First-principles data

| compound | symmetry | observed | theory | result |
|---|---|---|---|---|
| NiRuP | P6̄2m | - | DFT-r2SCAN | density 9.07 g/cm³; energy above competing phases 90 meV/atom; cohesive energy 5.28 eV/atom; states at Fermi level 0.58 per eV per atom |
| BiICl₄ | C2/c | - | r2SCAN+D4 | density 3.90 g/cm³; energy above competing phases 41 meV/atom |
| La₂GaIrO₆ | P2₁/c | - | DFT-r2SCAN | density 8.57 g/cm³; energy above competing phases 41 meV/atom; cohesive energy 6.06 eV/atom |
| Cs8Fe8SnGe15O48 | P1 | - | r2SCAN+U | density 4.02 g/cm³; energy above competing phases 23 meV/atom |
| Ir₂Pt₂Ga₃Ge₄ | R3̄m | - | DFT-r2SCAN | density 11.37 g/cm³; cohesive energy 4.90 eV/atom; states at Fermi level 0.357 per eV per atom |
| V2GaC | P63/mmc | density 6.39 g/cm³ (theoretical density from lattice parameters) | DFT-r2SCAN | density 6.47 g/cm³; energy above competing phases -62 meV/atom; cohesive energy 5.52 eV/atom; states at Fermi level 0.58 per eV per atom |
| K2V2Mo2SiO12 | P212121 | - | r2SCAN+rVV10 | density 3.79 g/cm³; energy above competing phases 61 meV/atom; cohesive energy 5.78 eV/atom |
| chalcopyrite AgInTe₂ | - | density 6.12 g/cm³ (chalcopyrite, X-ray), cohesive energy 2.68 eV per atom (heat of atomization) | r2SCAN+rVV10 | density 5.93 g/cm³; energy above competing phases -20 meV/atom; cohesive energy 3.03 eV/atom |
| Sr₈Sn₈HF₃₁ | P1 | - | r2SCAN+rVV10 | density 4.89 g/cm³; energy above competing phases 8 meV/atom; cohesive energy 4.81 eV/atom |
| PbAu₈In₇Se₁₆ | P4̄ | - | HSEsol | density 7.06 g/cm³; energy above competing phases 29 meV/atom |
| Ba₄Nb₃O₁₂ | P6₃mc | - | DFT-r2SCAN | density 5.99 g/cm³; energy above competing phases 84 meV/atom; cohesive energy 6.28 eV/atom; states at Fermi level 0.34 per eV per atom |
| Sc3Ga5O12 | Ia-3d | - | DFT-r2SCAN | density 5.26 g/cm³; energy above competing phases 51 meV/atom; cohesive energy 5.72 eV/atom |
| TlCl₃ | Pnnm | TlCl3 (C2/m): density 4.7 g/cm³ (298 K), cohesive energy 2.23 eV per atom (heats of formation) | r2SCAN+rVV10 | density 4.91 g/cm³; energy above competing phases 25 meV/atom; cohesive energy 2.49 eV/atom |
| Li₃GaGeSe₅ | Cc | - | r2SCAN+rVV10 | density 3.97 g/cm³; energy above competing phases 7 meV/atom; cohesive energy 3.48 eV/atom |
| LiGeO₂F | Pnma | - | r2SCAN+rVV10 | density 4.93 g/cm³; energy above competing phases 57 meV/atom; cohesive energy 4.82 eV/atom |
| Sr₃As₄Te₃ | P2/c | - | r2SCAN+rVV10 | density 4.96 g/cm³; energy above competing phases 23 meV/atom; cohesive energy 3.76 eV/atom |
| Sc₄Ge₃ | I4̄3d | - | r2SCAN+rVV10 | density 4.74 g/cm³; energy above competing phases -2 meV/atom; cohesive energy 5.10 eV/atom; states at Fermi level 0.11 per eV per atom |
| Ti₁₀O₁₉ | P1̄ | Ti10O19 (phase not stated): cohesive energy 6.5508 eV per atom (0 K) | DFT-r2SCAN | density 4.30 g/cm³; energy above competing phases 3 meV/atom; cohesive energy 6.78 eV/atom; states at Fermi level 0.16 per eV per atom |
| SrC₂-II | - | SrC2 (tetragonal, I4/mmm): density 3.2 g/cm³ | r2SCAN+rVV10 | density 3.26 g/cm³; energy above competing phases 28 meV/atom; cohesive energy 5.93 eV/atom |
| Cs₂CdZn₅O₇ | Pmn2₁ | - | r2SCAN+rVV10 | density 6.23 g/cm³; energy above competing phases 36 meV/atom; cohesive energy 3.62 eV/atom |
| Rh₂In₂Sb | P2₁/m | - | DFT-r2SCAN | density 9.51 g/cm³; energy above competing phases 46 meV/atom; cohesive energy 4.10 eV/atom; states at Fermi level 0.25 per eV per atom |
| Hf₂TaN₃ | P3̄m1 | - | DFT-r2SCAN | density 14.28 g/cm³; energy above competing phases 147 meV/atom; cohesive energy 7.43 eV/atom; states at Fermi level 0.32 per eV per atom |
| Ti7Nb2N9 | R-3m | - | DFT-r2SCAN | density 6.13 g/cm³; energy above competing phases 5 meV/atom; cohesive energy 6.73 eV/atom; states at Fermi level 0.42 per eV per atom |
| Cs₃TaO₃(O₂) | Pnma | - | r2SCAN+rVV10 | density 5.40 g/cm³; energy above competing phases 55 meV/atom; cohesive energy 4.95 eV/atom |
| Cs₂La₄Y₂Ge₅Se₇ | P1 | - | DFT-r2SCAN | density 4.98 g/cm³; energy above competing phases 147 meV/atom; cohesive energy 4.61 eV/atom; states at Fermi level 0.10 per eV per atom |
| Ta3Os | P4/nmm | - | DFT-r2SCAN | density 18.01 g/cm³; energy above competing phases 69 meV/atom; cohesive energy 8.30 eV/atom; states at Fermi level 0.40 per eV per atom |
| BaB₃₈N₃₈ | P1̄ | - | r2SCAN+rVV10 | density 2.01 g/cm³; energy above competing phases 48 meV/atom; cohesive energy 6.85 eV/atom |
| KH2PO4 | Fdd2 | KH2PO4 (tetragonal, I-42d): density 2.3 g/cm³ | DFT-r2SCAN | density 2.33 g/cm³; energy above competing phases -23 meV/atom; cohesive energy 4.50 eV/atom |
| CaCoSi | P4/nmm | - | DFT-r2SCAN | density 3.87 g/cm³; energy above competing phases 7 meV/atom; cohesive energy 4.30 eV/atom; states at Fermi level 0.43 per eV per atom |
| TaWSi4 | P6422 | - | DFT-r2SCAN | density 9.54 g/cm³; energy above competing phases 42 meV/atom; cohesive energy 6.11 eV/atom; states at Fermi level 0.22 per eV per atom |
| Ta13C12Sb2 | P-3m1 | - | DFT-r2SCAN | density 13.24 g/cm³; energy above competing phases 31 meV/atom; cohesive energy 8.02 eV/atom; states at Fermi level 0.32 per eV per atom |
| Ag2TiNbSe4 | Cm | - | r2SCAN+rVV10 | density 6.67 g/cm³; energy above competing phases 109 meV/atom; cohesive energy 4.36 eV/atom; states at Fermi level 0.14 per eV per atom |